Calculated properties

* TiPtNi2Si4 (Pm): DFT-PBEsol formation energy -0.5 eV atom⁻¹
* Mo4CoRh (F-43m): SevenNet-l3i5 (machine-learned potential) formation energy 0.4 eV atom⁻¹
* CO2 (carbon dioxide) (Pa-3): TM (remark: doubtful: it includes the strain energy of another functional's geometry) formation energy -1.3 eV atom⁻¹
* Cs2LiCoC6N6 (Fm-3m): DFT (LDA) (remark: doubtful: it includes the strain energy of another functional's geometry) formation energy -0.2 eV atom⁻¹